DFT results

* amorphous phase of InGaZnO4 (270 K/ps quench), In atom (bonded to 5 O; 3.67 Å from the defect) at interstitial H (charge -1; as H on metal; nearest metals Zn at 1.7 Å, In at 1.8 Å, Zn at 2.9 Å, Ga at 3.2 Å and In at 3.4 Å): HSE06 on r²SCAN geometries (remark: such values missed their lab check, which had only other elements; a learned potential made the glass; usually not the lowest form at this charge; includes a lasting rearrangement of the glass) quadrupole coupling C_Q of ¹¹⁵In 293 MHz